DFT-r2SCAN run on tetragonal ZrO2 in P42/nmc, No. 137, tetragonal structure, [100] uniaxial tensile stress, remaining stresses relaxed to zero (remark: past the first instability in r2SCAN) finished: lateral strain ε_lat normal to the plane containing the load axis and [010] at 2.5% longitudinal tensile strain = -0.2 %, lateral strain ε_lat normal to the plane containing the load axis and [010] at 5% longitudinal tensile strain = -0.2 %, lateral strain ε_lat normal to the plane containing the load axis and [010] at 7.5% longitudinal tensile strain = 0.1 %, lateral strain ε_lat normal to the plane containing the load axis and [010] at 10% longitudinal tensile strain = 0.4 %, lateral strain ε_lat normal to the plane containing the load axis and [010] at 12.5% longitudinal tensile strain = 1.2 %, lateral strain ε_lat normal to the plane containing the load axis and [010] at 15% longitudinal tensile strain = 2.4 %